DFT results

r2SCAN+U predicts that CuLiO₄Sb in No. 74 has a Js of 0.15 T. r2SCAN predicts that apatite-type barium vanadate chloride has an E_above_hull of 0.0 meV atom⁻¹, a cohesive energy of 5.98 eV/atom and a crystallographic density Dx of 4.71 g/cc.